| Crystal | Symmetry | System | Theory | Remark | Result |
|---|---|---|---|---|---|
| Sn1 Ti2 Zn1 | P4/mmm | neutral missing Zn atom, 32-atom simulation cell | DFT-r2SCAN | - | mean outward displacement of first-shell atoms from the defect site -0.013 Å; largest displacement of a host atom 0.040 Å |
| Ga1 Ge1 Ru4 Zn2 | P4/mmm | neutral Ru-on-Ge antisite defect, 32-atom simulation cell, with respect to the elemental phases | DFT-PBEsol | - | E_f 2.00 eV |
| Ga1 La1 Se2 (1 1 0) surface | Cmcm | 8.2 Å thick film | r2SCAN+rVV10 | - | work function Φ 4.16 eV |
| Ir4 Mg1 | - | slab cut parallel to the (110) plane, ~13 Å thick ({210} of the parent cubic lattice), outermost Ir replaced by Ru | DFT-PBEsol | - | mean distance to the closest neighbouring atom 2.598 Å; out-of-plane distance between the outermost atoms 11.60 Å; shortest interatomic distance between a substituted site and the remainder of the film 2.516 Å |
| C2 Ga1 In1 Nb4 | P-6m2 | neutral Ar interstitial, 32-atom simulation cell, with respect to the elemental phases | r2SCAN+SOC | doubtful: it includes the strain energy of another functional's geometry | E_f 7.07 eV |
| Bi2 In3 S6 Sb1 | Cm | - | r2SCAN+rVV10 | doubtful: the cell and its end members may not have kept one structure | formation energy referenced to the R3m phases of InBiS2 and InSbS2 -7.061 meV per atom |
| Sn2PtS6 | C2/m | sheet, 1 layer | rVV10 | - | energy of cleavage 0.38 J/m^2 |
| Au1 Ga1 | Pnma | Pb dopant on a Ga site, substituted fraction x = 1/16 | WC | - | mean density of states in a window of roughly ±0.4 eV centred on E_F 0.288 states/eV per atom |
| Fe2 Pd1 Pt1 Si2 | P4mm | Os dopant on a Fe site, substituted fraction x = 1/8 | PBEsol+DMFT | - | largest long-lived d-shell local moment in the paramagnetic state 1.727 μ_B; max. d-shell μ_inst 2.242 μ_B |
| Au2 F8 Sn1 | P-1 | - | rVV10 | doubtful | directional harmonic mean hole mass ⟨1/m_h*⟩⁻¹ 5.683 m_e |
| B2 Cr5 Ge1 | I4/mcm | neutral Ge-on-B antisite defect, 32-atom simulation cell | r2SCAN+rVV10 | - | mean density of states in a window of roughly ±0.4 eV centred on E_F 0.907 states/eV per atom |
| Cu2 Hf1 Se5 Sr2 (0 1 0) surface | C2/m | 8.0 Å thick film | DFT-HSE06 | - | calculated lowest direct band-gap energy E_dir 2.273 eV |
| BaSrPtGe | R3m | (11-20) surface, 11.0 Å film | DFT-r2SCAN | - | work function Φ 2.74 eV |
| ordered Mg0.5Zn0.5Se | Pmc2_1 | - | PET-MAD-S 1.6 (machine-learned potential) | - | cell volume per atom 24.5 Å³ per atom |
| Pt2Cu3 | Pm | neutral Pt vacancy (site 1 of 4), 30-atom cell | HISS | - | mean density of states in a window of roughly ±0.4 eV centred on E_F 0.297 states/eV per atom |
| Ag1 Ba1 S1 Se2 Y1 | Cmcm | - | DFT-PBEsol | - | electron band mass 0.60 m_e |
| Cu1 Mn1 Se3 Sr1 | P2_1/m | - | DFT-PBEsol | - | softest optical mode frequency at q = 0 (negative if unstable) 38.71 1/cm |
| Al1 Ta3 | - | slab cut parallel to the (010) plane, around 10 Å in thickness, indices relative to the ordered structure's axes | DFT-PBEsol | - | lattice parameter a 4.657 Å; cell parameter along the b axis 6.164 Å; mean distance to the closest neighbouring atom 2.743 Å; out-of-plane distance between the outermost atoms 7.193 Å |
| Ca4Rh4In15Sn | Amm2 | - | DFT-PBEsol | - | mean density of states in a window of roughly ±0.4 eV centred on E_F 0.253 states/eV per atom |
| Au2Cu2Sn3Bi | P3m1 | neutral Cu-on-Au antisite (next to 3 Bi, 2 Cu and 3 Sn), 32-atom cell | r2SCAN+rVV10 | - | mean density of states in a window of roughly ±0.4 eV centred on E_F 0.399 states/eV per atom |
| Ba2CaSnTe4 | P2/m | - | DFT-HSE06 | - | directional harmonic mean hole mass ⟨1/m_h*⟩⁻¹ 0.636 m_e |
| C4 Hf5 N1 (0 1 0) surface | Immm | 9.2 Å thick film | DFT-r2SCAN | - | mean distance to the closest neighbouring atom 2.242 Å; distance between the top and bottom atomic planes of the slab 6.954 Å; min. internuclear distance 2.171 Å |
| Ca1 Lu2 O4 | Cmcm | Sb dopant on a Ca site, substituted fraction x = 1/4 | DFT-r2SCAN | - | lattice parameter a 3.263 Å; cell parameter along the b axis 10.81 Å; lattice parameter c 10.89 Å; average distance from the dopant site to its 6 nearest neighbors 2.620 Å; ΔV_atom/V_atom 2.943 % |
| Ba3 O7 Sn2 | I4/mmm | Ta dopant on a Sn site, substituted fraction x = 1/4 | mBEEF | doubtful: it includes the strain energy of another functional's geometry | substitution energy -3.02 eV |
| Ag1 Au1 Sn1 (1 1 0) surface | F-43m | 6.8 Å thick film | DFT-r2SCAN | - | work function Φ 4.45 eV |
| NbSnS2Se2 | C2/m | sheet, 1 layer | DFT (LDA) | - | mean density of states in a window of roughly ±0.2 eV centred on E_F 0.443 states/eV per atom |
| Ba2 Fe1 O6 Ti1 | Fm-3m | neutral missing Fe atom, 40-atom simulation cell | HSEsol | - | net spin magnetic moment per cell 12.95 μ_B; largest atomic spin magnetic moment 3.216 μ_B |
| B1 N4 P1 Si1 | R3 | neutral missing B atom, 56-atom simulation cell | DFT-HSE06 | - | mean outward displacement of first-shell atoms from the defect site 0.116 Å; largest displacement of a host atom 0.235 Å |
| Zr2Co2Al | Immm | (010) surface, 7.8 Å film | DFT (LDA) | doubtful: it includes the strain energy of another functional's geometry | surface energy σ 2.37 J/m^2 |
| Ag1 Au2 Zn4 (0001) surface | R-3m | 6.9 Å thick film | MACE-MPA-0 (machine-learned potential) | - | surface energy σ 0.74 J/m^2 |
| PtNiS4 | P2/m | - | HSE06+D3(BJ) | doubtful: it includes the strain energy of another functional's geometry | ΔH_f -0.42 eV/atom |
| Rh1 Sn4 (1 1 0) surface | I4_1/acd | 6.6 Å thick film | r2SCAN+D3(BJ)-ATM | - | calculated band gap 0.00 eV |